Simulation summary

cubic Laves phase CaRh2, at 7.5 GPa; GGA-PBEsol; volume 16.4 Å3/atom
MoReS2Te2 (space group Imm2, no. 44), +1.5% biaxial strain in the (001) plane; PET-OMAD-S (machine-learned potential); volume 21.7 Å3/atom
Pb2SSe (space group Pmm2, no. 25); GGA-PBE; E_f -0.54 eV per atom
GeBiGaTe4, 2D form; rev-vdW-DF2 (remark: doubtful); vacuum work function 4.68 eV
Al4Sb3As (space group Amm2, no. 38); PBE+D2 (remark: doubtful: it includes the strain energy of another functional's geometry); E_f -0.17 eV per atom
Sc4Ir7Co (space group C2/m, no. 12), +2.4% uniaxial strain along [001], other dimensions held; GGA-PBE; calculated band-gap energy 0.00 eV
Mg2SnS3 (space group P-3m1, no. 164); GGA-PBEsol (remark: without LO-TO splitting); highest phonon wavenumber at q = 0 (without LO–TO splitting) 343 cm^-1
Ba3ZnTa2O9 (space group P-3m1); TPSS (remark: doubtful: it includes the strain energy of another functional's geometry); E_f -2.89 eV per atom
HgZnSe2 (space group P3m1); SevenNet-0 (machine-learned potential); elastic stiffness c44 12.57 GPa; Voigt-Reuss-Hill Poisson ratio ν_VRH 0.362; polycrystalline P-wave velocity 3.184 km/s; v_t (polycrystal) 1.480 km/s; θ_D^el 165.1 K
zinc-blende AlAs (space group F-43m), +1.5% uniaxial strain along [001]; PBE+D3(BJ); ε(0) 11.3; vs expt.: unstrained AlAs (F-43m): static permittivity = 10.06 (300 K)
ZnTe (space group F-43m, no. 216), -1% biaxial strain in the (111) plane; GGA-PBE (remark: doubtful); average ε_∞ 9.054; vs expt.: unstrained ZnTe (zincblende, F-43m): electronic permittivity = 7.3
alpha-PbO (space group P4/nmm); MS2 (remark: doubtful: it includes the strain energy of another functional's geometry); total energy with respect to the Cmce structure -41.06 meV atom⁻¹
Sn3N4 (space group I-43d, no. 220); MACE-MPA-0 (machine-learned potential); volume 15.5 Å3/atom
TiPt3Se8 (space group C2/m, no. 12); rev-vdW-DF2; volume 21.3 Å3/atom
ScAuTi2O6 (space group I-42m, no. 121); r²SCAN; volume 10.9 Å3/atom
SnSeTe, 2D form; optB88-vdW; near-Fermi-level density of states (DOS, window half-width ≈ 0.2 eV) 0.740 states/eV per atom